Simulation summary

Formula  System  Theory  Remark  E_kin(reflected Xe) [eV]  Reflected Xe energy as a percentage of its incident energy [%]
bare Si(100), with buckled dimers (p(2×2))  one impact of a neutral 25 eV Xe atom, incident along the normal, aimed at a point 0.1 Å from the highest Si atom, on a line that passes 0.10 Å from Si at the top and 1.82 Å from Si 1.4 Å below the top, slab at 0 K  PBEsol molecular dynamics  not checked against measurements; one trajectory, not a mean  1.46  5.9